Simulation summary

Compound; Space group; Case; Method; Remark; Result
CaAg; Cmcm; -; r2SCAN + Boltzmann transport; this method missed its lab check; "ρph along the a axis at 295 K 15.1 μΩ-cm; b-axis phonon-limited resistivity at 295 K 13.5 μΩ-cm; ρph along the c axis at 295 K 7.48 μΩ-cm; average electrical resistivity over crystal directions at 295 K, phonon scattering only 11.0 μΩ-cm"
amorphous InGaZnO4; -; "O atom (bonded to 3 In and 2 Ga; 3.25 Å from the defect) at an O vacancy holding one H (charge +1; as H on metal; the missing O was bonded to 2 In, 1 Ga and 1 Zn; nearest metals Ga at 2.0 Å, In at 2.3 Å, Zn at 2.3 Å, In at 2.4 Å and Zn at 3.3 Å)"; DFT (r2SCAN); "such values missed their lab check; a learned potential made the glass; the sign means little, as η is near 1"; "electric quadrupole coupling constant C_Q of the O-17 nucleus -2.80 MHz; EFG asymmetry parameter η 0.90"